Computed values

We ran r²SCAN+U on MgCrBO4 (Pnma) (temp. 300 K) and found that its phonon frequency below which 50% of the heat is carried for a grain size of 100 nm is 152 cm⁻¹ and its phonon frequency below which 90% of the heat is carried for a grain size of 100 nm is 279 cm⁻¹.

When Zn2SnS4 (I-42m) (temp. 600 K) is calculated with r²SCAN, the phonon frequency below which 50% of the heat is carried for a grain size of 100 nm is 51 cm⁻¹ and the phonon frequency below which 90% of the heat is carried for a grain size of 100 nm is 92 cm⁻¹.